DFT results

Crystal	Symmetry	System	Theory	Remark	Result
A15 V3Pd	#223	-	HISS	-	DOS within ~0.4 eV of EF 0.717 states/eV per atom
trigonal MgCuAs (magnesium copper arsenide)	#156	neutral Cu vacancy (10-fold site), periodic cell with 54 atoms	DFT-r2SCAN	doubtful: the average over energy may be far from the value at the Fermi level itself, and can even change the other way	DOS within ~0.4 eV of EF 0.068 states/eV per atom
Cu3Au-type PtNi3	-	Au substitutional on Pt, sublattice concentration 1/8	DFT-r2SCAN	doubtful: the cells may be in different spin or electronic states, so their differences needn't come from the stated change	DOS within ~0.4 eV of EF 1.065 states/eV per atom; spin polarization near the Fermi level -70.54 %; cell spin magnetic moment 22.38 Bohr magnetons; largest single-site spin moment (m_max) 0.885 Bohr magnetons
tetragonal Fe-Co-Ni compound Fe2CoNi4	#139	Ru substitutional on Fe, 25% Ru substitution	DFT-r2SCAN	-	DOS within ~0.4 eV of EF 1.002 states/eV per atom; spin polarization near the Fermi level -53.14 %; cell spin magnetic moment 18.5 Bohr magnetons; largest single-site spin moment (m_max) 2.843 Bohr magnetons
triclinic Ga3BNAs3	#1	neutral H at an interstitial site, periodic cell with 32 atoms	DFT-r2SCAN	-	DOS within ~0.4 eV of EF 0.109 states/eV per atom
Ti3NbGe5Si3	P2	Cu substituting for Ge (next to 4 Ge, 1 Nb, 5 Si and 4 Ti), 1 in 15	DFT-HSE06	-	DOS within ~0.4 eV of EF 0.287 states/eV per atom
monoclinic Al5N4As	#8	Se substitutional on N (site 1 of 2), sublattice concentration 1/12	TM	-	DOS within ~0.4 eV of EF 0.098 states/eV per atom
tetragonal Sc-Ir-Sn compound ScIrSn	#129	Zr substitutional on Sc, sublattice concentration 1/8	HSEsol	doubtful: the average over energy may be far from the value at the Fermi level itself, and can even change the other way	DOS within ~0.4 eV of EF 0.250 states/eV per atom
PdCu4In	F-43m	neutral Pd-on-In antisite, 24-atom cell	rev-vdW-DF2	-	DOS within ~0.4 eV of EF 0.388 states/eV per atom
Zr3Ti3N	P1	-	DFT-PBEsol	-	DOS within ~0.4 eV of EF 1.115 states/eV per atom; enthalpy of mixing ΔH_mix from the P-31m end members Zr6N and Ti6N 37.85 meV per atom
rhombohedral tantalum(IV) sulfide (TaS2)	#166	Te substitutional on S (site 2 of 2), sublattice concentration 1/16	rVV10	-	DOS within ~0.4 eV of EF 0.489 states/eV per atom
rhombohedral Rh-Pt-Al compound RhPt3Al4	#146	Pb substitutional on Al (next to 6 Al, 5 Pt and 2 Rh), sublattice concentration 1/16	r2SCAN+SOC	-	DOS within ~0.4 eV of EF 0.374 states/eV per atom